MgIr6Si4 [P-6m2] / r2SCAN meta-GGA / avg. Bader charge (Mg) 1.68 e / avg. Bader charge (Ir) -1.18 e / avg. Bader charge (Si) 1.34 e
La2UPuN6 [P21/c] / r2SCAN meta-GGA / total magnetic moment per atom 0.20 μB/atom
MnSb3 [Pnma] / r2SCAN meta-GGA / 3d-projected local density of states at the Fermi level per eV per manganese atom 0.32 / 5s-projected local density of states at the Fermi level per eV per antimony atom 0.038 / 5p-projected local density of states at the Fermi level per eV per antimony atom 0.29
CsSrTmBr6 [P312] / r2SCAN+rVV10 / heat of formation -2.20 eV atom⁻¹
Na3Y2MnO6 [C2/m] / r2SCAN+U / valence-band effective DOS at 300 K 2.4e+20 cm^-3 / energy separation to the next valence band of the same spin 1.30 eV / separation of the valence-band edges of the two spin channels 1.37 eV
ordered W0.5Mo0.5 [Cm] / r2SCAN meta-GGA / Mo–Mo nearest-neighbor distance 2.73 Å / nearest-neighbour bond length d(W–Mo) 2.73 Å
Ta3Mn7FeAl [P3m1] / r2SCAN meta-GGA / modulus of elasticity in shear 100 GPa / elastic modulus 241 GPa / Poisson's ratio 0.20 / crystallographic density Dx 10.3 g/cm³ / bulk modulus 133 GPa / universal anisotropy index A^U 0.05
Nb2Se2S [P21/m] / r2SCAN meta-GGA / 4d orbital population per Nb atom (occupied states) 4.2 / Nb 4d-band center vs. EF (occupied states) -2.95 eV / 4p orbital population per Se atom (occupied states) 4.4 / Se 4p-band center vs. EF (occupied states) -3.77 eV / 3p orbital population per S atom (occupied states) 4.4 / S 3p-band center vs. EF (occupied states) -4.42 eV
RbTl2ScBr6 [R-3] / HSE06 hybrid DFT / calculated minimum direct energy gap 4.20 eV / calculated band gap including spin-orbit coupling 4.02 eV / calculated spin-orbit-corrected direct band-gap energy 4.02 eV
Fe2Pd6Ga [C2/m] / r2SCAN meta-GGA / 3d-projected local density of states at the Fermi level per eV per iron atom 0.67 / 4d-projected local density of states at the Fermi level per eV per palladium atom 0.26 / 4s-projected local density of states at the Fermi level per eV per gallium atom 0.071 / 4p-projected local density of states at the Fermi level per eV per gallium atom 0.36
BaLaCoTaO6 [Cm] / r2SCAN+U / 5p orbital population per Ba atom (occupied states) 5.9 / barycentre of the filled part of the Ba 5p band referenced to the valence band edge Ev -10.75 eV / 5d orbital population per La atom (occupied states) 1.1 / barycentre of the filled part of the La 5d band referenced to the valence band edge Ev -3.25 eV / 4f orbital population per La atom (occupied states) 0.2 / barycentre of the filled part of the La 4f band referenced to the valence band edge Ev -2.34 eV
ZrTiPd2 [P21/m] / r2SCAN meta-GGA / 4d-projected local density of states at the Fermi level per eV per zirconium atom 0.97 / 3d-projected local density of states at the Fermi level per eV per titanium atom 1.18 / 4d-projected local density of states at the Fermi level per eV per palladium atom 0.19